rhombohedral Ra2FeNbO6 (R-3m, no. 166), Vac_O (q = 0), O-rich by r2SCAN => defect formation energy 3.77 eV
rhombohedral bismuth orthoborate (BiBO3) (R-3c, no. 167) by r2SCAN+rVV10 => net magnetization 0.00 Bohr magnetons per atom
tetragonal potassium pentafluorotellurate (KTeF5) (P4/nmm, no. 129) by r2SCAN => net magnetization 0.00 Bohr magnetons per atom
wolframite-type scandium tantalate by r2SCAN => net magnetization 0.00 Bohr magnetons per atom
Si: the Si(001) surface with 3 O and 3 H added, structure c278ef by PBEsol => net change in energy since the start -0.27 eV
tetragonal ordered Cd0.5Zn0.5Se (P-4m2, no. 115) by a fit to the RPA's screening (on r2SCAN's bands) => screening wavenumber 1.24 Å⁻¹
GaP doped to 10^18.1 cm⁻³ with beryllium, grown at 900 °C in 10^−3.5 bar of hydrogen with the anion chemical potential a fraction 0.8 of the way from the anion-poor to the anion-rich limit, and subsequently annealed at 350 °C by HSE (33% exact exchange) defect energies in mass action => log10 hole carrier concentration (cm-3) 18.00, base-10 logarithm of the compensating charge per cubic centimeter 16.32
PbTi(BO3)2 (R-3) by r2SCAN+rVV10 => theoretical density 5.49 g/cc, energy above the convex hull of competing phases 26 meV/atom, cohesion energy 6.39 eV atom⁻¹
C40 chromium disilicide(10-11) surface, treated as non-magnetic by r2SCAN (remark: may be polar) => γ_surf 2.37 J/m2
cubic BaPd (Pm-3m, no. 221) by r2SCAN => theoretical density 6.98 g/cc, cohesion energy 3.58 eV atom⁻¹, N(EF) 0.055 per eV per atom
Ca2HfSe4 (Fd-3m) by r2SCAN => net magnetization 0.00 Bohr magnetons per atom
rhombohedral K5ZnP2 (R-3m, no. 166) by r2SCAN => ΔEf -0.30 eV atom⁻¹